{"formula": "amorphous InGaZnO₄ quenched at 270 K/ps", "case": "In atom (bonded to 6 O at 2.10 to 2.52 Å), defect-free, quenched sample 5", "xc": "LAK on r2SCAN geometries", "remark": "such values missed their lab check, which had only other elements; a learned potential made the glass", "indium-115 quadrupolar coupling C_Q [MHz]": 206}